Simulation summary

According to r²SCAN, substitutional Ge on the Au site (GeAu) in Au₂Ti in I4/mmm (site fraction 1/18) has a near-Fermi-level density of states (DOS, window half-width ≈ 0.4 eV) of 0.534 states/eV per atom, a spin polarization ratio near the Fermi energy of 32.33 %, a net spin magnetic moment per cell of 6.054 μB and a maximum atom-resolved spin moment of 0.846 μB.
According to HISS, a neutral S-on-Sn antisite (SSn) (site 2 of 2) in Sn₂Nb₂S₇Se in P3m1 (36-atom host supercell) has a near-Fermi-level density of states (DOS, window half-width ≈ 0.4 eV) of 0.274 states/eV per atom.